Calculated properties

NbCo3Si4 (R3) | HSE06 | lowest optical phonon frequency at Γ (imaginary shown as negative): 59.33 cm⁻¹
Mg4IrCu (I422), at 7.5 GPa | vdW-DF3-opt2 | volume per atom: 16.5 Å³ per atom
AuCu₄In (F-43m) | SevenNet-0 (machine-learned potential) | lowest optical phonon frequency at Γ (imaginary shown as negative): 46.75 cm⁻¹
MnIn (P6/mmm), ε_[11-20] = +2%, uniaxial | HSE12 (remark: without LO-TO splitting) | highest Γ-point phonon frequency: 235 cm⁻¹
L12 AgCu₃ | LDA | lowest optical phonon frequency at Γ (imaginary shown as negative): 135.4 cm⁻¹
In₃AlTe₆ (R3) | HSE12s+SOC | volume per atom: 30.8 Å³ per atom
BeHg₂Zn₂Se₅ (I-4m2), ε_[100] = +1.2%, uniaxial | PBEsol | lowest optical phonon frequency at Γ (imaginary shown as negative): 24.54 cm⁻¹
NaLiTe (P4/nmm) | PET-OMAD-S (machine-learned potential) | formation energy: -0.99 eV atom⁻¹